Calculated properties

third transition state in the aqueous cleavage of the Sn-O bond of Sn(OH)3-OSn(OH)3 (a cluster model of SnO2) by oxalic acid, 3 further explicit waters, etchant at 1 mol/L, a path on which the metal first binds the new group; at this point: Sn-O forms
functional: B3LYP-D4/C-PCM
Sn-O distance (bond to the leaving group): 2.105 Å
magnitude of the imaginary frequency: 63 cm-1
Sn-O distance (forming bond): 3.189 Å
angle between the forming bond and the bond to the leaving group: 54 degrees

amorphous Si2N2O with 1.7 NH2, 3.4 OH and 3.4 NH per nm², reaction N-H* + Ge2H6 → N-GeH2(GeH3)* + H2, 1.18 nm² cell, gas at 10 Pa
functional: transition-state theory on optB88-vdW//r2SCAN+rVV10
remark: r2SCAN+rVV10 missed its lab check on sticking probabilities; its edge-sharing tetrahedra may be unusually reactive; one patch of a glass that a learned potential made; the slab has a lower form; with estimated vibrations
log10 of the net rate per site in s⁻¹, ignoring competing reactions (150 °C): -15.3
log10 of the net rate per site in s⁻¹, ignoring competing reactions (250 °C): -12.6
log10 of the net rate per site in s⁻¹, ignoring competing reactions (350 °C): -10.7
log10 of the net rate per site in s⁻¹, ignoring competing reactions (450 °C): -9.3

gaseous BiCl2, name: bismuth dichloride
functional: ωB97M-V//ωB97X-D3(BJ)
Bi 6p share of the orbital emptied by vertical ionization: 80 %
Cl 3p share of the orbital emptied by vertical ionization: 18 %
root-mean-square radius of the orbital emptied by vertical ionization: 1.9 Å

HfN in Fm-3m, interstitial fluorine diffusion
functional: r2SCAN + harmonic transition-state theory
remark: not checked against measurements; most of the impurity would be trapped at vacancies, so a measured diffusivity would be lower
log10 of the diffusivity in m²/s (100 °C): -31.3
log10 of the diffusivity in m²/s (400 °C): -20.1
log10 of the diffusivity in m²/s (800 °C): -14.9
activation energy of diffusion (Arrhenius slope at 400 °C): 1.87 eV
log10 of the diffusion prefactor D0 in m²/s (400 °C): -6.1

amorphous HfO2 with 6.7×10¹⁴ OH/cm², reaction C2H5S* + H* → EtSH at a full inhibitor layer of ethanethiol (bound by EtSH + OH* → C2H5S* + H2O; 3.3 per nm²), 1.19 nm² cell
functional: transition-state theory on r2SCAN+rVV10
remark: this method missed its lab check on layers' densities and losses; one patch of a glass that a learned potential made; the reference surface relaxed to a lower form
log10 of the net rate per site in s⁻¹, ignoring competing reactions (150 °C): -8.4
log10 of the net rate per site in s⁻¹, ignoring competing reactions (250 °C): -3.4
log10 of the net rate per site in s⁻¹, ignoring competing reactions (350 °C): 0.0
log10 of the net rate per site in s⁻¹, ignoring competing reactions (450 °C): 2.4

pristine Ta(110), reaction aniline → NHPh* + H* (by N-H scission), 1.23 nm² cell
functional: RPBE//r2SCAN+rVV10
remark: not checked against measurements
reaction energy (from the separated reactants to the adsorbed products, with the surface annealed): -2.44 eV

the 180° domain wall on (100) in tetragonal PbTi0.500Zr0.500O3, one random arrangement of 180 sites
functional: r2SCAN+rVV10
lattice constant a (of a single domain): 4.004 Å
lattice constant c (of a single domain): 4.211 Å

second transition state in the aqueous cleavage of the Si-O bond of SiH(OSiH3)2-OSiH3 (a cluster model of hydrogen silsesquioxane) by F⁻, 3 further explicit waters, etchant at 1 mol/L, associative path; at this point: Si-O breaks
functional: ωB97M-V/SMD//B3LYP-D4
Si-O Wiberg bond order (bond to the leaving group): 0.14
intrinsic atomic orbital charge on the central Si: 1.71 e
intrinsic atomic orbital charge on the leaving O: -1.04 e